Simulation summary

Within r2SCAN+SOC, In on the Ga site (4-fold site) in YRh2Ga2 (Cmme, orthorhombic) (substitution level 1/12) is found to have a density of states N(E) averaged over approximately EF ± 0.4 eV of 0.470 states/eV per atom. Within HSE12s, MgLa2CoC (P4/mmm, tetragonal) is found to have a density of states N(E) averaged over approximately EF ± 0.4 eV of 0.544 states/eV per atom. Hf3VAl2C2 (P3m1) was studied in HSE06, where its density of states N(E) averaged over approximately EF ± 0.4 eV equals 0.328 states/eV per atom. Se substituting for Sb in Al2AsSb (C2/m) (1 in 18) was studied in HSE06, where its density of states N(E) averaged over approximately EF ± 0.4 eV equals 0.289 states/eV per atom. Within HSE06, Cd on the Ga site (16-fold site) in Y7Ga3N2 (P2/m, monoclinic) (substitution level 1/6) is found to have a density of states N(E) averaged over approximately EF ± 0.4 eV of 0.375 states/eV per atom. Neutral antisite Y on the Al sublattice (site 1 of 3) in LaY2Al9 (C2/m, monoclinic) (36-site supercell) was studied in PBEsol, where its density of states N(E) averaged over approximately EF ± 0.4 eV equals 0.550 states/eV per atom. L12 MnPt3 (Pm-3m, cubic) was studied in TASK, where its density of states N(E) averaged over approximately EF ± 0.4 eV equals 0.643 states/eV per atom, its spin polarization near EF equals 10.64 % and its largest atomic spin magnetic moment equals 4.209 μB. Experimentally, it has an ordered moment of 3.6 μB (for Mn). Rh2PtIn (I4/mmm, tetragonal) was studied in r²SCAN, where its density of states N(E) averaged over approximately EF ± 0.4 eV equals 1.052 states/eV per atom. Within r²SCAN, Ti on the Nb site (next to 2 Nb, 4 Ni and 6 Rh) in NbRhNi (Amm2, orthorhombic) (doped with 25% titanium) is found to have a density of states N(E) averaged over approximately EF ± 0.4 eV of 0.654 states/eV per atom. Neutral antisite Ir on the W sublattice in WIr7 (Fm-3m, cubic) (32-site supercell) was studied in LAK, where its density of states N(E) averaged over approximately EF ± 0.4 eV equals 0.772 states/eV per atom. Within HSE12s, In substituting for Al in MgZnGaAl2 (I4mm) (1 in 10) is found to have a density of states N(E) averaged over approximately EF ± 0.4 eV of 0.209 states/eV per atom. A neutral Sc vacancy defect in ScPd2Ni (P4/mmm, tetragonal) (32-site supercell) was studied in HSE06 (remark: doubtful: the cells may be in different spin or electronic states, so their differences needn't come from the stated change), where its density of states N(E) averaged over approximately EF ± 0.4 eV equals 0.212 states/eV per atom, its spin polarization near EF equals -27.48 %, its net spin magnetisation per cell equals 7.219 μB and its largest atomic spin magnetic moment equals 0.965 μB. Within HSE06, Li on the Si site in HfNi2Si2 (I4/mmm, tetragonal) (doped with 10% lithium) is found to have a density of states N(E) averaged over approximately EF ± 0.4 eV of 0.396 states/eV per atom. Within HSE06+D3(BJ), As on the Se site in CaCu2Sb2O4Se2 (P-1, triclinic) (substitution level 1/8) (remark: doubtful: this method may have relaxed the cell to another structure than the given one) is found to have a density of states N(E) averaged over approximately EF ± 0.4 eV of 0.223 states/eV per atom. Neutral antisite Al on the In sublattice in InAlNSb (P3m1, trigonal) (36-site supercell) was studied in MS-PBEl, where its density of states N(E) averaged over approximately EF ± 0.4 eV equals 0.224 states/eV per atom. Within PBEsol, neutral antisite Na on the Mo sublattice in NaMoCl6 (R-3, rhombohedral) (32-site supercell) is found to have a density of states N(E) averaged over approximately EF ± 0.4 eV of 0.616 states/eV per atom, a spin polarization near EF of -18.18 %, a net spin magnetisation per cell of 0.974 μB and a largest atomic spin magnetic moment of 0.128 μB. Within r²SCAN, a neutral Sc vacancy defect in MgSc2ZrO (P4/mmm, tetragonal) (40-site supercell) is found to have a density of states N(E) averaged over approximately EF ± 0.4 eV of 0.623 states/eV per atom. Within r²SCAN, MnPt2Sn4 (R-3m, rhombohedral) is found to have a density of states N(E) averaged over approximately EF ± 0.4 eV of 0.324 states/eV per atom, a spin polarization near EF of 3.56 % and a largest atomic spin magnetic moment of 4.050 μB. Within LDA, Li substituting for Si in Fe3Si (Fm-3m) (1 in 8) is found to have a density of states N(E) averaged over approximately EF ± 0.4 eV of 1.104 states/eV per atom, a spin polarization near EF of 27.95 % and a largest atomic spin magnetic moment of 2.276 μB. IrSn (P-3m1) was studied in vdW-DF, where its density of states N(E) averaged over approximately EF ± 0.4 eV equals 0.422 states/eV per atom. Neutral antisite Cu on the Co sublattice in Ag3CuCo2Sn2 (R-3m, rhombohedral) (32-site supercell) was studied in HSE06, where its density of states N(E) averaged over approximately EF ± 0.4 eV equals 0.239 states/eV per atom and its spin polarization near EF equals -17.33 %. Within r²SCAN, Sc5Al3 (P4/mmm, tetragonal) is found to have a density of states N(E) averaged over approximately EF ± 0.4 eV of 0.833 states/eV per atom. Within r2SCAN+rVV10, CoPd6Zn (P4/mmm) is found to have a density of states N(E) averaged over approximately EF ± 0.4 eV of 0.869 states/eV per atom, a spin polarization near EF of -22.88 % and a largest atomic spin magnetic moment of 2.300 μB. Mo substituting for Hf in Hf3V2Ge3 (P63/mcm) (1 in 12) was studied in r²SCAN, where its density of states N(E) averaged over approximately EF ± 0.4 eV equals 0.576 states/eV per atom. SrRhCoO6 (P312, trigonal) was studied in r²SCAN, where its density of states N(E) averaged over approximately EF ± 0.4 eV equals 0.392 states/eV per atom, its spin polarization near EF equals -74.51 % and its largest atomic spin magnetic moment equals 1.047 μB. A neutral Si vacancy defect in LaAu6Si2 (P4/mmm, tetragonal) (36-site supercell) was studied in HSE06, where its density of states N(E) averaged over approximately EF ± 0.4 eV equals 0.284 states/eV per atom. Within r2SCAN+rVV10, BaCaNi4Ge2 (P-6m2, hexagonal) is found to have a density of states N(E) averaged over approximately EF ± 0.4 eV of 0.597 states/eV per atom. Within r²SCAN, a neutral B interstitial in YTi3Pd12 (P4/mmm) (32-atom cell) is found to have a density of states N(E) averaged over approximately EF ± 0.4 eV of 0.863 states/eV per atom. Within PBEsol, Sr3Au2In7 (C2/m, monoclinic) is found to have a density of states N(E) averaged over approximately EF ± 0.4 eV of 0.416 states/eV per atom. Au2Zn3Sn2 (P6_3/mmc, hexagonal) was studied in vdW-DF3-opt2, where its density of states N(E) averaged over approximately EF ± 0.4 eV equals 0.337 states/eV per atom. Within r²SCAN, Ni substituting for Ir in LaTa2Ir2 (I4/mmm) (10% Ni) is found to have a density of states N(E) averaged over approximately EF ± 0.4 eV of 0.627 states/eV per atom. TiNb3CN3 (Pm-3m) was studied in HISS, where its density of states N(E) averaged over approximately EF ± 0.4 eV equals 0.362 states/eV per atom.